Computed values

[r2SCAN meta-GGA] cubic TmNi4In (#216): indium 5p occupation number per atom = 2.3, In 5p-band center vs. EF (occupied states) = -3.74 eV